Calculated properties

Si, Fe<sub>Si</sub>, charge 0, spin 2, about Cs symmetry, nucleus: Fe with 4 Si at 2.39 to 2.44 Å, part of the defect and with the most spin
functional: HSE06
remark: transition-metal guests' couplings missed their lab check; the orbital term is left out, and may be large
⁵⁷Fe hyperfine coupling constant A<sub>1</sub> (principal values A<sub>1</sub>, A<sub>2</sub>, A<sub>3</sub> in order of increasing magnitude): -4.55 MHz
⁵⁷Fe hyperfine coupling constant A<sub>2</sub> (principal values A<sub>1</sub>, A<sub>2</sub>, A<sub>3</sub> in order of magnitude): -5.30 MHz
⁵⁷Fe HFC tensor eigenvalue of greatest magnitude: -8.44 MHz
core-polarization contribution to the ⁵⁷Fe isotropic hyperfine coupling constant: -27.5 MHz

corundum (Al<sub>2</sub>O<sub>3</sub>), Fe<sub>i</sub>, charge -1, spin 1/2, about C1 symmetry, nucleus: Fe with 3 O at 1.86 to 2.08 Å and 3 Al at 2.14 to 2.26 Å, part of the defect and with the most spin
functional: HSE06
remark: transition-metal guests' couplings missed their lab check; this charge is never the stable one; the orbital term is left out, and may be large
⁵⁷Fe hyperfine coupling constant A<sub>1</sub> (principal values A<sub>1</sub>, A<sub>2</sub>, A<sub>3</sub> in order of increasing magnitude): -16.2 MHz
⁵⁷Fe hyperfine coupling constant A<sub>2</sub> (principal values A<sub>1</sub>, A<sub>2</sub>, A<sub>3</sub> in order of magnitude): -37.9 MHz
⁵⁷Fe HFC tensor eigenvalue of greatest magnitude: -74.5 MHz
core-polarization contribution to the ⁵⁷Fe isotropic hyperfine coupling constant: -38.8 MHz